| compound | system | functional | remark | shortest lattice parameter of the pseudocubic cell [Å] | intermediate pseudocubic lattice parameter [Å] | longest cell edge in the pseudocubic setting [Å] |
|---|---|---|---|---|---|---|
| Zn-substituted Pbca HfO2 (antipolar orthorhombic), Zn/(all cations) = 9.38%, compensating O vacancy site fraction = 4.69% | stress-free, Hf29Zn3O61 SQS supercell, one configuration | r²SCAN | not checked against measurements | 5.024 | 5.082 | 5.181 |
| HfO2 in the tetragonal P42/nmc structure with Ca replacing 3.12% of the cations, charge-balanced by vacancies on 1.56% of the O sites | Hf31CaO63 SQS supercell, one configuration, matched to the polar phase's (111) plane at 0% biaxial strain, own lowest-energy orientation | LDA | not checked against measurements; the tetragonal cell is distorted, and is tetragonal only on average | 5.026 | 5.030 | 5.099 |